Calculated properties

[r2SCAN+rVV10] Sr2CdS3 in Pnma: calculated density = 4.24 g cm⁻³, energy relative to competing phases = 48 meV atom⁻¹, E_coh per atom = 4.27 eV atom⁻¹
[r2SCAN] tetragonal CeGe2O8Pb in I-4, #82: calculated density = 7.32 g cm⁻³, energy relative to competing phases = 72 meV atom⁻¹, E_coh per atom = 5.12 eV atom⁻¹